Calculated properties

enargite-type Cu₃PS₄ (+1.6% (001) biaxial strain) was studied in DFT (r2SCAN), where its static relative permittivity equals 10. Within hybrid DFT (HSE06), VB₂ [P6₃/mmc] is found to have a computed energy gap of 0.0 eV. As measured, VB2 (P6/mmm) has a band gap of 0 eV (a metal, no gap). IrTa₃ [Pm-3n] was studied in DFT (PBEsol), where its average volume per atom equals 17 Å³ per atom. Hf₄SiGe₃ [Pm] was studied in DFT (r2SCAN), where its average volume per atom equals 18 Å³ per atom.